## tetragonal Na2BeSiO4 in No. 82
r²SCAN, of the electrons alone, at long wavelengths results
optical index n: 1.591
Δn: 0.014

## orthorhombic Li3IBr2 in No. 36
r²SCAN, of the electrons alone, at long wavelengths results
optical index n: 1.676
Δn: 0.013